Calculations on monoclinic Ag₂SnSe₃ (Cc) (temperature: 300, doping: 19) with scattering in proportion to the density of states in r2SCAN with spin-orbit coupling yield a Seebeck coefficient at room temperature and an electron concentration of 10¹⁹ cm⁻³ (scattering rate proportional to the DOS) of -74 μV/K and a S (p = 10¹⁹ cm⁻³, T = 300 K, 1/τ ∝ DOS) of 289 μV/K.